Calculated properties

According to r2SCAN meta-GGA, Au3Ru on amorphous HfO2 (remark: a learned potential made the glass; this method failed a lab check: effective work function on HfO₂) has an effective work function of 4.79 eV.

At the HSE06 hybrid DFT level, tetragonal ordered CdTe0.5Se0.5 (#115) shows a least vertical distance from the electrons' band to the next, near its edge, in HSE06, up to 5 eV of 2.20 eV.

At the r2SCAN+rVV10 level, Fe3Al2Si4(010) [Cmcm]/Cu(100) [Fm-3m], fit 2 shows a work of separation of 3.16 J/m², a shortest distance across of 2.30 Å and a contact potential of -0.672 eV.

According to r2SCAN+rVV10, Pbam Y4C5(110) on I-42m Cu2HgSiTe4(110) (remark: this method failed a lab check: work of separation) has a work of separation of 1.36 J/m².

At the derived from HSE06 and from an estimate of the branch point (r2SCAN) level, tetragonal CdIn2GeN4 (#121) shows a shifted height of the branch point above the valence-band top of 1.794 eV.

According to r2SCAN+rVV10, Ta2C(10-10) [P-3m1]/MgNb2O6(110) [Pbcn] (remark: this method failed a lab check: work of separation) has a work of separation of 2.71 J/m².

At the r2SCAN+rVV10 with HSE06 band edges level, InGaSb2(100) [P-4m2] [zincblende (110)] on InSbS3(001) [Pnma] shows a valence offset (film less substrate) of 2.13 eV and a conduction offset (film less substrate) of 0.0879 eV.

At the r2SCAN+rVV10 level, ZnO(10-10) [P63mc]/Cs2GeF6(111) [Fm-3m] shows a work of separation of 0.581 J/m², a shortest distance across of 2.35 Å and an interface dipole of 2.04 eV.

At the r2SCAN+rVV10 level, MoSe2(0001) [P63/mmc]/CdS(110) [F-43m] shows a work of separation of 0.267 J/m², a shortest distance across of 3.39 Å and an interface dipole of -0.227 eV.

At the r2SCAN+rVV10 with HSE06 band edges level, R3m InSe(0001) on R-3m NaHoS2(0001) (remark: 4f levels left out) shows a valence offset (film less substrate) of -1.18 eV and a conduction offset (film less substrate) of -3.16 eV.

At the r2SCAN+rVV10 level, InSb(110) [F-43m]/PbTiO3(100) [P4mm] shows a work of separation of 0.419 J/m², a shortest distance across of 2.13 Å and an interface dipole of 0.0497 eV.

According to HSE06 + spin-orbit coupling, AlSb/GaSb on AlSb(001) has an electron barrier from the first layer into the second of -0.569 eV, a hole barrier from the first layer into the second of -0.508 eV, a computed first layer's gap of 1.54 eV and a computed second layer's gap of 0.466 eV. As measured, the interface of GaSb with AlSb has a conduction band offset of 0.487 eV (AlSb's edge is the higher, 300 K) and a valence band offset of 0.4 eV (GaSb's edge is the higher, 300 K).

At the r2SCAN+rVV10 level, CoSi2(110) [Fm-3m]/Sb2S3(101) [Pnma] shows a shortest distance across of 2.14 Å and an interface dipole of -0.546 eV.

At the HSE06 + spin-orbit coupling level, the Si1−xGex (x = 0.65625)/Si heterojunction on Si0.34375Ge0.65625(001) shows an electron barrier from the first layer into the second of -0.595 eV, a hole barrier from the first layer into the second of 0.348 eV, a computed first layer's gap of 0.937 eV and a computed second layer's gap of 0.690 eV.

According to r2SCAN+rVV10, Rb2S(111) [Fm-3m]/Ge(111) [Fd-3m], fit 3 has a work of separation of 0.323 J/m², a shortest distance across of 3.55 Å and an interface dipole of -2.13 eV.

According to r2SCAN+rVV10, Sn(100) [I41/amd]/SrTl(110) [Pm-3m] has a work of separation of 1.24 J/m², a shortest distance across of 3.26 Å and a contact potential of 1.02 eV.

According to r2SCAN+rVV10 with HSE06 band edges, BaF2(111) [Fm-3m] on SrCuAs(0001) [P63/mmc] has a valence offset (film less substrate) of -8.14 eV and a conduction offset (film less substrate) of 0.175 eV.

At the r2SCAN with HSE06 band edges level, an IrV gate electrode on a-ZrO2 (remark: a learned potential made the glass; doubtful) shows a hole barrier of 3.59 eV.

According to r2SCAN+rVV10, Ru(0001) [P63/mmc]/CdAs2(100) [I4122] (remark: this method failed a lab check: work of separation) has a work of separation of 3.05 J/m².

At the r2SCAN+rVV10 with HSE06 band edges level, CaCN2(01-12) [R-3m] on Sb2Te3(0001) [R-3m] shows a valence offset (film less substrate) of -0.845 eV and a conduction offset (film less substrate) of 3.80 eV.

According to r2SCAN+rVV10, Cr2AlC(0001) [P63/mmc]/GeTe(11-20) [R3m] has a shortest distance across of 2.30 Å and an interface dipole of 0.436 eV.

According to r2SCAN+rVV10 with HSE06 band edges, an Al(100) [Fm-3m]/SrSe(100) [Fm-3m] stack (remark: this method failed a lab check: a barrier's change between two metals on one substrate) has an electron barrier of 1.14 eV and a hole barrier of 1.80 eV.

According to r2SCAN+rVV10 with HSE06 band edges, RbCl(110) [Fm-3m] on SrGa4O7(001) [C2/c] has a valence offset (film less substrate) of -0.389 eV and a conduction offset (film less substrate) of 1.53 eV.

At the r2SCAN meta-GGA level, SiO2/HfO2 (amorphous, oxide dipole layer with Tb/Po = 75/25) (remark: a learned potential made the glass) shows an added thickness of 2.73 Å and an energy per cation from its crystalline oxide of -0.095 eV.

At the r2SCAN+rVV10 with HSE06 band edges level, InSe(0001) [P-6m2] on BaSiF6(11-20) [R-3m] shows a valence offset (film less substrate) of 4.75 eV and a conduction offset (film less substrate) of -4.47 eV.

At the r2SCAN meta-GGA level, Zr5Si3 on Ge(001) shows an interface energy of 0.191 J/m².

According to r2SCAN+rVV10, Sb(0001) on a Sc2Si2O7(110) (thortveitite structure) substrate (remark: this method failed a lab check: a work of adhesion's change between two substrates) has a work of separation of 0.340 J/m², a work of adhesion (at most twice the metal's surface energy) of 0.336 J/m² and a contact angle of 83.2 degrees.

At the r2SCAN meta-GGA level, monoclinic BaMg3GeAs (#12) (spin polarization neglected) shows a volume of 26.2 Å³/atom.

According to r2SCAN+rVV10, Na2S5(110) [Pnma]/SnO2(100) [P42/mnm] has a work of separation of 0.616 J/m², a shortest distance across of 2.16 Å and an interface dipole of -1.73 eV.

According to r2SCAN+rVV10 with HSE06 band edges, In5Cl9(10-11) [R-3c] on MoTe2(0001) [P63/mmc] has a valence offset (film less substrate) of -2.00 eV and a conduction offset (film less substrate) of 0.470 eV.

According to r2SCAN with HSE06 band edges, a film of HfB2 on GaSb(100) (remark: this method failed a lab check: a barrier's change between two contacts on one III–V crystal; this method failed a lab check: a barrier's change between two nitrides or other such compounds on Si or Ge) has an electron barrier of 0.499 eV and a hole barrier of 0.0382 eV.

According to r2SCAN+rVV10 with HSE06 band edges, Pd(111) on a WO3(001) (monoclinic tungsten trioxide structure) substrate has an electron barrier of 0.349 eV.